Task: estimate the r2SCAN+rVV10 result for Ag<sub>2</sub>MgGeS<sub>4</sub> (space group Pmn2<sub>1</sub>, no. 31).
Answer: magnetic moment 0.0 μB per atom

Task: estimate the HSE06 hybrid DFT result for Mn2SbO2(AsO4) (space group Pnma).
Answer: magnetic moment 0.0 μB per atom

Q: What does r2SCAN meta-GGA give for FeCrTeO<sub>6</sub> (space group P4<sub>2</sub>nm, no. 102)?
A: The magnetic moment is 0.2 μB per atom.

Task: estimate the r2SCAN+rVV10 result for YAgTe<sub>2</sub> (space group P-42<sub>1</sub>m, no. 113).
Answer: magnetic moment 0.0 μB per atom

Task: estimate the HSE06 hybrid DFT result for Na2ZrTeO6 (space group R-3).
Answer: magnetic moment 0.0 μB per atom

Q: What does r2SCAN meta-GGA give for ordered Sr<sub>0.5</sub>Ca<sub>0.5</sub>F<sub>2</sub> (space group Cmc2<sub>1</sub>, no. 36)?
A: The magnetic moment is 0.0 μB per atom.

Q: What does r2SCAN meta-GGA give for ScPdSn (space group P-62c)?
A: The magnetic moment is 0.0 μB per atom.